DFT results

* amorphous Al2O3 on amorphous InGaZn4O7, O vacancy with added N (charge -1; 0.9 Å into the amorphous InGaZn4O7 from the interface; nearest its centre are N at 0.0 Å, Al at 1.9 Å and Ga at 1.9 Å) in a stack: PBEsol on HSE06 geometries (remark: atoms' shifts narrowly missed their lab check; one small model of the interface) initial-state O 1s binding-energy shift caused by the defect (one atom 2.9 Å from the defect's centre) -0.36 eV, initial-state O 1s binding-energy shift caused by the defect (one atom 3.0 Å from the defect's centre) -0.50 eV, initial-state O 1s binding-energy shift caused by the defect (one atom 3.1 Å from the defect's centre, the lower in value of 2 sorts there) -0.39 eV, initial-state O 1s binding-energy shift caused by the defect (mean over 2 atoms 3.1 Å from the defect's centre, the higher in value of 2 sorts there) -0.30 eV, initial-state O 1s binding-energy shift caused by the defect (one atom 3.2 Å from the defect's centre) -0.39 eV, initial-state O 1s binding-energy shift caused by the defect (one atom 3.3 Å from the defect's centre) -0.30 eV
* monoclinic-phase HfO2(001) capacitor with Ti3AlC(001) electrodes, Y on Hf's site (2.9 Å into the monoclinic HfO2(001) from the electrode's outer plane; nearest its centre are Y at 0.0 Å, O at 2.2 Å and O at 2.2 Å) in a stack: PBEsol on r2SCAN geometries (remark: atoms' shifts narrowly missed their lab check; one small model of the interface; the stack's own moments are left out) initial-state O 1s binding-energy shift caused by the defect (mean over 2 atoms 2.2 Å from the defect's centre) -0.25 eV, initial-state O 1s binding-energy shift caused by the defect (mean over 2 atoms 2.3 Å from the defect's centre) -0.31 eV, initial-state O 1s binding-energy shift caused by the defect (one atom 2.4 Å from the defect's centre) -0.25 eV, initial-state O 1s binding-energy shift caused by the defect (one atom 2.5 Å from the defect's centre) -0.18 eV, initial-state Ti 2p binding-energy shift caused by the defect (one atom 3.4 Å from the defect's centre) -0.04 eV, initial-state Hf 4f binding-energy shift caused by the defect (one atom 3.4 Å from the defect's centre, the lower in value of 2 sorts there) -0.16 eV
* monoclinic ZrO2(010) slab contacted on both sides by TiN(001), Al on Zr's site (2.4 Å into the monoclinic ZrO2(010) from the electrode's outer plane; nearest its centre are Al at 0.0 Å, O at 1.8 Å and O at 1.9 Å) in a stack: PBEsol on r2SCAN geometries (remark: atoms' shifts narrowly missed their lab check; one small model of the interface; the stack has a lower, rebuilt form; includes a wider rearrangement of the stack; the stack's own moments are left out) initial-state O 1s binding-energy shift caused by the defect (one atom 3.7 Å from the defect's centre) 0.01 eV, initial-state N 1s binding-energy shift caused by the defect (one atom 3.7 Å from the defect's centre) -0.03 eV, initial-state Zr 3d binding-energy shift caused by the defect (one atom 3.8 Å from the defect's centre) -0.11 eV
* slab of Al0.25Ga0.75N with SiO2-covered polar faces, Ga dangling bond (backed by three N) with Si in place of the Ga (charge 0; 0.5 Å into the Al0.25Ga0.75N from the interface at the metal face (0001) of Al0.25Ga0.75N; nearest its centre are Si at 0.0 Å, N at 1.9 Å and N at 1.9 Å) in a stack: PBEsol on HSE06 geometries (remark: atoms' shifts narrowly missed their lab check; one small model of the interface) initial-state O 1s binding-energy shift caused by the defect (one atom 3.5 Å from the defect's centre) 0.03 eV, initial-state N 1s binding-energy shift caused by the defect (one atom 3.6 Å from the defect's centre) -0.02 eV
* SiO2 on GaN(1-100), Ga dangling bond (backed by three N) with added H (charge +2; 0.3 Å into the amorphous SiO2 from the interface; nearest its centre are O at 1.7 Å, Ga at 1.8 Å and N at 2.0 Å) in a stack: PBEsol on HSE06 geometries (remark: atoms' shifts narrowly missed their lab check; one small model of the interface; the passivant doesn't stay bonded at the defect; a bond of the stack has broken; the defect has rebonded away from its first site) initial-state O 1s binding-energy shift caused by the defect (one atom 1.7 Å from the defect's centre) 3.64 eV, initial-state Ga 2p binding-energy shift caused by the defect (one atom 1.8 Å from the defect's centre) 1.75 eV, initial-state N 1s binding-energy shift caused by the defect (one atom 2.0 Å from the defect's centre) 1.69 eV, initial-state Ga 2p binding-energy shift caused by the defect (one atom 2.3 Å from the defect's centre) 2.41 eV, initial-state O 1s binding-energy shift caused by the defect (one atom 2.6 Å from the defect's centre) 1.21 eV, initial-state Si 2p binding-energy shift caused by the defect (one atom 3.1 Å from the defect's centre) 1.90 eV
* m-HfO2(001) on a-SiO2, interstitial H (charge +1; 1.7 Å into the amorphous SiO2 from the interface; nearest its centre are H at 0.0 Å, O at 1.0 Å and O at 1.8 Å) in a stack: PBEsol on HSE06 geometries (remark: atoms' shifts narrowly missed their lab check; one small model of the interface) initial-state O 1s binding-energy shift caused by the defect (one atom 2.7 Å from the defect's centre) 0.69 eV, initial-state Si 2p binding-energy shift caused by the defect (one atom 2.8 Å from the defect's centre) 0.31 eV, initial-state Hf 4f binding-energy shift caused by the defect (one atom 2.9 Å from the defect's centre) 0.52 eV, initial-state O 1s binding-energy shift caused by the defect (mean over 2 atoms 3.0 Å from the defect's centre, the lower in value of 2 sorts there) 0.38 eV, initial-state O 1s binding-energy shift caused by the defect (one atom 3.0 Å from the defect's centre, the higher in value of 2 sorts there) 0.46 eV, initial-state O 1s binding-energy shift caused by the defect (mean over 2 atoms 3.1 Å from the defect's centre) 0.53 eV
* a-ZrO2-coated a-Al2O3, O vacancy (charge +2; 2.0 Å into the amorphous Al2O3 from the interface; nearest its centre are O at 1.8 Å, Al at 2.0 Å and Al at 2.0 Å) in a stack: PBEsol on HSE06 geometries (remark: atoms' shifts narrowly missed their lab check; one small model of the interface; includes a wider rearrangement of the stack) initial-state O 1s binding-energy shift caused by the defect (one atom 1.8 Å from the defect's centre) 1.09 eV, initial-state Al 2p binding-energy shift caused by the defect (mean over 2 atoms 2.0 Å from the defect's centre) 0.27 eV, initial-state O 1s binding-energy shift caused by the defect (one atom 2.0 Å from the defect's centre, the lower in value of 2 sorts there) 0.16 eV, initial-state O 1s binding-energy shift caused by the defect (one atom 2.0 Å from the defect's centre, the higher in value of 2 sorts there) 0.42 eV, initial-state Al 2p binding-energy shift caused by the defect (one atom 2.2 Å from the defect's centre) 0.18 eV, initial-state O 1s binding-energy shift caused by the defect (one atom 2.3 Å from the defect's centre) 0.72 eV
* a-ZrO2-coated a-SiO2, interstitial H (charge -1; 3.1 Å into the amorphous ZrO2 from the interface; nearest its centre are H at 0.0 Å, Zr at 2.0 Å and Zr at 2.1 Å) in a stack: PBEsol on HSE06 geometries (remark: atoms' shifts narrowly missed their lab check; one small model of the interface) initial-state O 1s binding-energy shift caused by the defect (one atom 2.7 Å from the defect's centre) -0.05 eV, initial-state O 1s binding-energy shift caused by the defect (one atom 2.8 Å from the defect's centre) -0.11 eV, initial-state O 1s binding-energy shift caused by the defect (one atom 3.1 Å from the defect's centre) -0.19 eV, initial-state O 1s binding-energy shift caused by the defect (mean over 3 atoms 3.5 Å from the defect's centre) -0.13 eV, initial-state Zr 3d binding-energy shift caused by the defect (one atom 3.7 Å from the defect's centre) -0.15 eV, initial-state O 1s binding-energy shift caused by the defect (one atom 3.7 Å from the defect's centre) -0.22 eV
* a-HfO2 on monolayer WSe2, O vacancy (charge +2; 6.4 Å into the amorphous HfO2 from the interface; nearest its centre are O at 0.2 Å, Hf at 2.0 Å and Hf at 2.2 Å) in a stack: PBEsol on HSE06+D3(BJ) geometries (remark: atoms' shifts narrowly missed their lab check; one small model of the interface; includes a wider rearrangement of the stack; an unsure alignment; atoms move off their sites; the defect has rebonded away from its first site) initial-state O 1s binding-energy shift caused by the defect (one atom 3.2 Å from the defect's centre) 0.46 eV, initial-state O 1s binding-energy shift caused by the defect (mean over 2 atoms 3.3 Å from the defect's centre) 0.23 eV, initial-state O 1s binding-energy shift caused by the defect (mean over 2 atoms 3.4 Å from the defect's centre) 0.33 eV
* a-Al2O3/(-201) β-Ga2O3 heterostructure, O vacancy (charge 0; 2.6 Å into the amorphous Al2O3 from the interface; nearest its centre are Al at 1.5 Å, Al at 1.8 Å and Al at 1.9 Å) in a stack: PBEsol on HSE06 geometries (remark: atoms' shifts narrowly missed their lab check; one small model of the interface; the glass has partly ordered) initial-state O 1s binding-energy shift caused by the defect (one atom 3.3 Å from the defect's centre, the higher in value of 2 sorts there) 0.10 eV, initial-state Al 2p binding-energy shift caused by the defect (one atom 3.3 Å from the defect's centre) -0.07 eV, initial-state Al 2p binding-energy shift caused by the defect (one atom 3.5 Å from the defect's centre, the lower in value of 2 sorts there) 0.04 eV, initial-state Al 2p binding-energy shift caused by the defect (one atom 3.5 Å from the defect's centre, the higher in value of 2 sorts there) 0.14 eV
* TiN(111)/o-Hf0.5Zr0.5O2/TiN(111) capacitor with 5.6 excess O atoms/nm², H on O's site (1.2 Å outside the electrode's outer plane that the polarization points away from; nearest its centre are H at 0.0 Å, Ti at 2.0 Å and Ti at 2.0 Å) in a stack: PBEsol on r2SCAN geometries (remark: atoms' shifts narrowly missed their lab check; one small model of the interface; the oxide has a head-to-head domain wall) initial-state O 1s binding-energy shift caused by the defect (mean over 4 atoms 3.0 Å from the defect's centre, the lower in value of 2 sorts there) 0.05 eV, initial-state O 1s binding-energy shift caused by the defect (one atom 3.0 Å from the defect's centre, the higher in value of 2 sorts there) 0.10 eV, initial-state O 1s binding-energy shift caused by the defect (one atom 3.1 Å from the defect's centre) 0.04 eV, initial-state O 1s binding-energy shift caused by the defect (one atom 3.2 Å from the defect's centre) 0.03 eV, initial-state Zr 3d binding-energy shift caused by the defect (one atom 3.3 Å from the defect's centre) -0.04 eV
* a-HfO2 on monolayer MoS2, O vacancy (charge +2; 5.1 Å into the amorphous HfO2 from the interface; nearest its centre are O at 1.9 Å, O at 2.0 Å and Hf at 2.2 Å) in a stack: PBEsol on HSE06+D3(BJ) geometries (remark: atoms' shifts narrowly missed their lab check; one small model of the interface; includes a wider rearrangement of the stack) initial-state O 1s binding-energy shift caused by the defect (one atom 3.5 Å from the defect's centre) 0.39 eV, initial-state O 1s binding-energy shift caused by the defect (one atom 3.6 Å from the defect's centre) 0.50 eV, initial-state Hf 4f binding-energy shift caused by the defect (one atom 3.7 Å from the defect's centre) 0.32 eV, initial-state Hf 4f binding-energy shift caused by the defect (one atom 3.8 Å from the defect's centre) 0.07 eV, initial-state O 1s binding-energy shift caused by the defect (one atom 3.8 Å from the defect's centre) 0.69 eV